Computed values

When the (10-11) surface of PdPtSi3 (space group P63mc) is calculated with r2SCAN, the surface energy σ is 1.2 J m-2.
We ran r2SCAN+rVV10 on the (001) surface of WOSe2 (space group Cmme) and found that its surface energy σ is 0.1 J m-2.
We ran r2SCAN on a Ba₃Ir₂Ga(11-20) slab (space group #194) and found that its surface energy σ is 0.7 J m-2.
We ran r2SCAN on the (001) surface of TbTc2Si2 (space group I4/mmm) (another cut) and found that its surface energy σ is 1.7 J m-2.
When a BaCuBi(10-12) slab (space group #194) is calculated with r2SCAN, the surface energy σ is 0.6 J m-2.
When an Yb₃SiO(001) slab (space group #62) is calculated with r2SCAN+rVV10, the surface energy σ is 1.1 J m-2.
When a CaDySi(101) slab (space group #62) is calculated with r2SCAN, the surface energy σ is 0.8 J m-2.
When the (001) surface of ThAs2 (space group Pnma) is calculated with r2SCAN+rVV10, the surface energy σ is 1.4 J m-2.
When a CaMgSi(102) slab (space group #62) is calculated with r2SCAN, the surface energy σ is 1.0 J m-2.
We ran r2SCAN on a ScAl₃SiC₄(0001) slab (space group #156) (remark: may be polar) and found that its surface energy σ is 1.4 J m-2.
When a CsKCu₄Si₂(0001) slab (space group #194) (alternate slab termination) is calculated with r2SCAN+rVV10, the surface energy σ is 0.7 J m-2.
We ran r2SCAN on a Mg₃TeO₆(21-34) slab (space group #148) and found that its surface energy σ is 1.5 J m-2.
When a CsNi₂S₄(0001) slab (space group #166) is calculated with PBE, the surface energy σ is 0.2 J m-2.
When a RbBaPt₄(311) slab (space group #216) is calculated with r2SCAN+rVV10, the surface energy σ is 1.2 J m-2.
We ran r2SCAN on a covellite CuS(0001) slab and found that its surface energy σ is 0.5 J m-2.
We ran r2SCAN+rVV10 on a rhombohedral CaUO₄(01-12) slab and found that its surface energy σ is 0.9 J m-2.
When the (0001) surface of Hf2IrPt5 (space group P-62m) is calculated with r2SCAN, the surface energy σ is 1.9 J m-2.